Calculated properties

Crystal, Space group, Case, Method, Remark, Result
second activated complex formed as HF breaks the Si–N bond of Si(NH₂)₃–NH₂ (a cluster mimicking silicon nitride) in aqueous medium, -, "no further explicit waters, etchant at 1 mol/L, associative path; at this point: Si-N breaks", ωB97M-V/SMD//B3LYP-D4, -, Si-N WBO (bond to leaving group) 0.12; intrinsic atomic orbital (IAO) charge on the Si center 1.83 e; IAO charge on the leaving N -0.85 e
β-Si₃N₄(0001) covered with NH₂ (6.0 nm⁻²) and NH (6.0 nm⁻²), -, "band of the scissor of NH2 bonded to two Si (one mode per cell) at the reacting site before the step N-MoF5* + N2H4 → N-MoF4(NHNH2)* + HF (earlier: MoF6 binds at N-H and loses F as HF; one surface proton had also moved), slab model with a cell area of 1.5 nm²", DFT-PBEsol, not checked against measurements, infrared band strength per cell for out-of-plane polarisation 10 km/mol
"amorphous mixed oxide of indium, gallium and zinc in the atomic proportions 3:2:1", -, "O atom (neighbours In at 2.06 Å (which has 5 O), In at 2.07 Å (5 O), In at 2.08 Å (6 O); 2.41 Å from the defect) at an O vacancy (charge +2; the missing O was bonded to 4 In; nearest metals In at 2.4 Å, In at 2.4 Å, In at 2.6 Å, In at 2.7 Å and Ga at 3.3 Å)", r2SCAN with a full core hole, such values missed their lab check; a learned potential made the glass; includes a lasting rearrangement of the glass, chemical shift of the O K absorption edge onset vs. the same atom with the defect absent -0.31 eV; O K-edge XAS centroid shift vs. the same atom in the defect-free structure -0.06 eV
monoclinic HfO₂, P2₁/c, "Zr substitutional on Hf adjacent to a Sc substitutional on Hf, charge 0, spin 1/2, about C1 symmetry, nucleus: Hf with 7 O at 2.04 to 2.23 Å, 2.23 Å from the atom with the most spin", r2SCAN on HSE06 geometries, the isotropic part lacks core polarization, isotropic hyperfine coupling constant of ¹⁷⁷Hf -13.7 MHz; ¹⁷⁷Hf anisotropic hyperfine parameter b (A∥ = a + 2b) -0.58 MHz
reaction Ru(Me-amd)* → Ru(CH3NC(CH3)NCH2)* + H* on Al/Ru-terminated RuAl(110), -, "Me-amd: N,N'-dimethylacetamidinate", harmonic transition-state theory on rev-vdW-DF2, this method missed its lab check on barriers, "log10(k_f/s⁻¹) at 200 °C 6.7; log10(k_f/s⁻¹) at 300 °C 7.3; log10(k_f/s⁻¹) at 400 °C 7.8; log10(k_rev/s⁻¹) at 300 °C, per site at unit coverages 4.0"
NbBr₅ adsorbed on Si-terminated NbSi₂(10-12) precovered with 5.2 I per nm², -, periodic surface cell of 1.53 square nanometres, rev-vdW-DF2, an adsorbed state may be short-lived, Bader charge on the adsorbate (net) -0.38 e; change in work function due to adsorption 0.33 eV; ω_max of the adsorbate (harmonic) 303 1/cm
baddeleyite (ZrO₂), -, "Nb substitutional on Zr, net spin moment: 0 μB for charge +1, 1 μB for charge 0", DFT-r2SCAN, "from an extrapolated curve; such barriers missed their lab check, and real ones can be far lower", "ΔE_b for electron capture, q = +1 (classical, from potential energy curves along the configuration coordinate) 0.01 eV"
α-cristobalite SiO₂(101) with a single-silanol surface concentration of 4.9 × 10¹⁴ cm⁻², -, "reaction O-Ge(OEt)3* + NH3 → O-Ge(NH2)(OEt)2* + EtOH (co-reactant's ligand exchange; following O-H* + Ge(OEt)4 → O-Ge(OEt)3* + EtOH; the grafted Ge is bonded to one O of the surface), computational cell spanning 1.63 nm^2", HSE06-D3(BJ)//r2SCAN+rVV10, -, calculated thin-slab E_g including surface states prior to reaction 7.06 eV; pre-reaction HOMO level of the slab relative to E_vac -8.11 eV; lowest unoccupied orbital energy of the unreacted slab on the vacuum scale -1.05 eV; calculated thin-slab band gap including surface states after the reaction and removal of any gaseous product 6.61 eV; energy of the slab's highest occupied state with respect to vacuum after reaction and desorption of any gaseous byproduct -7.75 eV; position of the reacted slab's lowest empty electronic state relative to E_vac after release of any product gas -1.14 eV
clean TiN(100) slab, -, "S atom (bonded to C, and to Ti of the surface) of intact adsorbed COS, adsorbed at a surface density of 0.86 × 10¹⁴ per cm²", RPBE ΔSCF on r2SCAN+rVV10 geometries, not checked against measurements, "S 2p3/2 BE shift (after adding the work function of the surface without adsorbates, reference: S attached to C in COS vapor) -6.10 eV"
"dicobalt hexacarbonyl tert-butylacetylene adsorbed on hydroxylated bixbyite In2O3(111), with 3.4 bridging OH per nm²", -, "coverage 0.56 per nm², intact", RPBE-D3//r2SCAN+rVV10, not checked against measurements; a bond of the surface opens, "electronic adsorption energy ΔE_ads, exothermic negative -0.55 eV"
bare Ru(0001) surface, -, "band of the skeletal bend at N bonded to two C and two Ru (mixed with the rock of CH3 bonded to N; symmetric Ru-N stretch of N bonded to two C and two Ru; the highest in wavenumber of 3 such; one mode per cell) at the reacting site before the step NMe2* → NMe* + CH3* (earlier: NMe2 is adsorbed alone), slab model with a cell area of 1.0 nm²", r2SCAN+rVV10, such values missed their lab check in r2SCAN+rVV10, harmonic frequency ω 516 1/cm; harmonic band position after H → D exchange 439 1/cm
the reaction AlCl* → Al* + Cl* on Al/Cu-terminated θ-CuAl2(101), -, -, optB88-vdW//rev-vdW-DF2, the same calculation in rev-vdW-DF2 missed its lab check, "intrinsic activation energy of the surface step, from the adsorbed reactant 0.41 eV; apparent activation barrier, referenced to the gas-phase reactant -1.39 eV"